With r²SCAN+U, we obtain for BiNi2O2(PO4) in Cmcm a computed smallest direct band-gap energy Eg,dir of 3.02 eV.
With DFT-HSE06, we obtain for Cd1 La1 N1 O1 in R-3m a computed smallest direct band-gap energy Eg,dir of 1.85 eV.